Simulation summary

Q: What does r2SCAN+rVV10 give for Cs4TeCl2 (space group Cmmm)?
A: The volume is 49 Å³ per atom.